Calculated properties

ordered Hf₀.₅Zr₀.₅O₂ (No. 7), N–La defect pair (NO–LaHf), polar orthorhombic phase, Hf and Zr in alternate (001) planes, charge +1, spin 1/2, on the O site with 2 Hf and 2 Zr at a mean 2.19 Å, about C1 symmetry, nucleus: O with 1 N at 1.36 Å, 1 Hf at 2.27 Å and 2 Zr at 2.35 to 2.38 Å, 1.36 Å from the atom with the most spin | r2SCAN on HSE06 geometries (remark: this charge is never the stable one) | C_Q(¹⁷O): -11.0 MHz | N↑ − N↓ in the atom's Voronoi cell: 0.216 electrons
α-aluminium oxide (No. 167), Zn–Si defect pair (ZnAl–SiAl), charge -1, spin 1/2, about C1 symmetry, nucleus: O with 3 Al at 1.80 to 1.92 Å, 2.32 Å from the atom with the most spin | r2SCAN on HSE06 geometries (remark: this charge is never the stable one) | C_Q(¹⁷O): 2.45 MHz | N↑ − N↓ in the atom's Voronoi cell: 0.080 electrons
rock-salt magnesium monoxide, Co dopant on a Mg site (CoMg), charge +2, spin 1/2, about D3d symmetry, nucleus: O with 1 Co at 1.92 Å and 5 Mg at 2.13 to 2.36 Å, 1.92 Å from the atom with the most spin, mean of 6 alike | r2SCAN on HSE06 geometries | C_Q(¹⁷O): -6.12 MHz | N↑ − N↓ in the atom's Voronoi cell: 0.002 electrons
monoclinic hafnium dioxide (No. 14), Ta–In defect pair (TaHf–InHf), charge -1, spin 1/2, about C1 symmetry, nucleus: O with 3 Hf at 2.16 to 2.25 Å and 1 Ta at 2.17 Å, 2.17 Å from the atom with the most spin | r2SCAN on HSE06 geometries | C_Q(¹⁷O): -0.95 MHz | N↑ − N↓ in the atom's Voronoi cell: 0.041 electrons
beta-gallia, Li dopant on a Ga site (LiGa), charge -1, spin 1/2, on the Ga site with 4 O at a mean 1.84 Å, about Cs symmetry, nucleus: O with 2 Ga at 1.78 to 1.84 Å and 1 Li at 1.83 Å, 2.94 Å from the atom with the most spin, mean of 2 alike | r2SCAN on HSE06 geometries | C_Q(¹⁷O): -5.40 MHz | N↑ − N↓ in the atom's Voronoi cell: 0.050 electrons
monoclinic ZrO2 (P21/c), Al on Zr's site next to Hf on Zr's site, charge 0, spin 1/2, about C1 symmetry, nucleus: O with 3 Zr at 2.05 to 2.20 Å, 2.76 Å from the atom with the most spin | r2SCAN on HSE06 geometries (remark: a lower, rearranged state exists; the sign means little, as η is near 1) | C_Q(¹⁷O): 1.00 MHz
bixbyite yttrium(III) oxide, N–N defect pair (NO–NO), charge +1, spin 1/2, about C2 symmetry, nucleus: O with 4 Y at 2.21 to 2.34 Å, 3.07 Å from the atom with the most spin, mean of 2 alike | r2SCAN on HSE06 geometries | C_Q(¹⁷O): 0.65 MHz | N↑ − N↓ in the atom's Voronoi cell: -0.001 electrons
hafnon (hafnium(IV) silicate), Y–Y defect pair (YHf–YHf), charge 0, spin 1, about C2h symmetry, nucleus: O with 1 Si at 1.61 Å, 1 Y at 2.20 Å and 1 Hf at 2.23 Å, 2.91 Å from the atom with the most spin, mean of 4 alike | PBEsol on HSE06 geometries (remark: the sign means little, as η is near 1) | C_Q(¹⁷O): 2.02 MHz